When SnGe2Si3N8 in Pm (-1.2% biaxial strain in the (010) plane) is calculated with r2SCAN (remark: without LO-TO splitting), the maximum zone-center phonon frequency (no LO-TO splitting) is 1053 1/cm.
When Ag₃Sb in Pmm2, #25 (-0.8% uniaxial strain parallel to [100]) is calculated with PBEsol, the near-Fermi-level density of states (DOS, window half-width ≈ 0.2 eV) is 0.275 states/eV per atom, the Fermi velocity averaged over the Fermi surface is 9.318 10⁵ m/s, the ΔE vs. the undeformed cell is 0.284 meV/atom and the uniaxial tensile stress (negative in compression) is -0.624 GPa.